Computed values

Calculations on the gas-phase protolysis Si(OCH3)4 + HCOOH → Si(OCH3)3(OCHO) + CH3OH with PW6B95-D3(BJ)//ωB97X-D3(BJ) yield a ΔHr(T = 298 K) of 14.1 kJ/mol.
Calculations on the gas-phase oxidative addition IrCp + H2O → IrHCp(OH) with PW6B95-D3(BJ)//ωB97X-D3(BJ) (remark: the same calculation in ωB97M-V missed its lab check on transition metals' reaction enthalpies; strong spin-orbit coupling is left out) yield a ΔHr(T = 298 K) of -267.0 kJ/mol.
Calculations on the gas-phase protolysis SiBr3OCH3 + CH3OH → SiBr2(OCH3)2 + HBr with CCSD(T)//ωB97X-D3(BJ) yield a ΔHr(T = 298 K) of -37.4 kJ/mol.
Calculations on the ligand-exchange reaction Cu(iPr-AMD) + Al(C₂H₅)₃ → Cu(C₂H₅) + Al(iPr-AMD)(C₂H₅)₂ in the gas phase (iPr-amd: N,N'-diisopropylacetamidinate) with ωB97M-V//ωB97X-D3(BJ) (remark: not checked against measurements) yield a ΔHr(T = 298 K) of -131.0 kJ/mol, a Gibbs free energy of reaction at 100 °C and 1 bar of -124.5 kJ/mol, a Gibbs free energy of reaction at 200 °C and 1 bar of -123.0 kJ/mol, a Gibbs free energy of reaction at 300 °C and 1 bar of -121.5 kJ/mol and a Gibbs free energy of reaction at 400 °C and 1 bar of -120.1 kJ/mol.